{"compound": "amorphous SiO2 with 1.4 free OH per nm²", "system": "etch step (*O)3SiF + HF(g) + HF(g) → (*O)2SiF2 + *OH + HF(g) (HF breaking the Si-O back bond, with a second HF as the proton's relay), at the Si that starts bonded to F at 1.58, O at 1.62, O at 1.64 and O at 1.66 Å, whose 1.66 Å bond breaks, 1.45 nm² cell", "method": "r2SCAN+rVV10", "remark": "one patch of a glass that a learned potential made; one site of one small amorphous model; the surface is metastable, as it has a lower form", "energy of the highest occupied state of the initial slab, referenced to vacuum [eV]": -8.06, "vacuum-referenced lowest unoccupied eigenvalue of the slab prior to the step [eV]": -2.30, "change in the slab's outward dipole per simulation cell on going from the unreacted surface to the saddle point [e Å]": -0.10}
{"compound": "Si(111)(2×2) + 11.7 H/nm², adsorbed on the bare adatom–rest-atom surface", "system": "1.53 nm² supercell", "method": "r2SCAN+rVV10", "remark": "a rebuilt layer, which a real surface needn't reach; this method missed its lab check on level shifts", "E_HOMO of the slab (vs. vacuum level) [eV]": -4.92, "CBM of the slab vs. vacuum [eV]": -3.63}